Calculated properties

Crystal	Symmetry	System	Functional	Remark	WF [eV]
Al3Hf	I4/mmm	free-standing 2.96 nm thick (101) film, D022 structure, 33 atomic layers, both faces Al-terminated and cut 0.90 Å above the next Al layer	DFT-r2SCAN	this method missed its lab check on elements' work functions; partly reconstructed from the ideal cut	4.17